Calculated properties

r2SCAN+rVV10 on rescaled rev-vdW-DF2 geometries gives substitutional W at the Si site 1.6 Å below the Ni/Si-terminated NiSi(010) surface (crystal axes b, a, c in order of increasing length) (remark: the same calculation in rev-vdW-DF2 missed its lab check on pure metals; a host atom moved far off its site; metastable, as a structure with a displaced host atom lies lower) a substitution energy of W for Si relative to bulk W and bulk Si of 2.17 eV and an energy change on moving the impurity to this site from an equivalent site 5.0 Å below the surface of -1.25 eV.
DFT-LDA predicts that a coherent, periodic (111) multilayer of perovskite-phase SrTiO3 and CaTiO3 (1/1 cation-layer stacking, stress-free) (remark: not checked against measurements) has an E − 0.5 E(perovskite SrTiO3) − 0.5 E(perovskite CaTiO3) of 67.8 meV per formula unit.
r2SCAN meta-GGA predicts that La,Ti-codoped polar orthorhombic (Pca2_1) ZrO2 with La on 6.25% and Ti on 3.12% of the cation sites and compensating vacancies on 1.56% of the O sites (zero stress, single Zr29La2TiO63 SQS, homogeneous polarization switching via the tetragonal phase) (remark: the same calculation in r2SCAN+rVV10 missed its lab check; real films switch at far lower fields) has an intrinsic coercive field from the maximum slope of the switching path, forward of 8.4 MV/cm and an intrinsic E_c from the steepest slope of the path (backward) of 6.4 MV/cm.
r2SCAN+rVV10//rev-vdW-DF2 gives the surface reaction CH3C_ads → CH3_ads + C_ads at the Co/Si-terminated (100) surface of CoSi (remark: not checked against measurements; the surface itself rearranges; the slab's lower magnetic state isn't used) a reaction energy E_rxn, non-interacting separate adsorbates of 0.97 eV.